Calculated properties

a 6-atom Cu cluster on θ-TaN(0001), with a full layer of NH in the places of the next N, lowest form found, unreacted with the surface
functional: r2SCAN+rVV10
remark: this method missed its lab check; a lower flat form between the capping groups may have been missed; rests on an intact structure that is metastable against reacting with the surface; the program warned about an electronic state; the slab's magnetism may be an artefact; a cluster changed between flat and heaped in this method; an idealized termination
reaction energy for dissociation into adsorbed fragments of 4 and 2 atoms: 1.52 eV